| formula | symmetry | experiment | theory | result |
|---|---|---|---|---|
| CoPtGa2O6 | P-1 | - | r²SCAN+U | ρ_calc 7.62 g/cm3; signed distance to the hull of all other phases (positive above) 69 meV per atom |
| famatinite Cu3SbS4 | I-42m | density 4.52 g/cm³ (famatinite) | DFT (r2SCAN) | ρ_calc 4.72 g/cm3; signed distance to the hull of all other phases (positive above) 15 meV per atom; E_coh 3.57 eV atom⁻¹ |
| PbMnZrO5 | R-3 | - | r²SCAN+U+rVV10 | ρ_calc 7.37 g/cm3; signed distance to the hull of all other phases (positive above) 60 meV per atom |
| CuF | P3121 | - | DFT (r2SCAN) | ρ_calc 5.19 g/cm3; E_coh 3.45 eV atom⁻¹ |
| NiAl3Ge3 | Cmcm | - | DFT (r2SCAN) | ρ_calc 4.53 g/cm3; signed distance to the hull of all other phases (positive above) 80 meV per atom; E_coh 4.02 eV atom⁻¹; electronic DOS g(E_F) 0.23 per eV per atom |
| V3Sb4 | C2/m | - | r²SCAN+rVV10 | ρ_calc 6.77 g/cm3; E_coh 3.89 eV atom⁻¹; electronic DOS g(E_F) 0.276 per eV per atom |
| MgTaSbO6 | Cmmm | - | r²SCAN+rVV10 | ρ_calc 6.95 g/cm3; signed distance to the hull of all other phases (positive above) 2 meV per atom; E_coh 5.94 eV atom⁻¹ |
| ordered Sr0.4Ca0.6O | P4/nmm | - | DFT (r2SCAN) | ρ_calc 4.10 g/cm3; signed distance to the hull of all other phases (positive above) 30 meV per atom; E_coh 5.50 eV atom⁻¹ |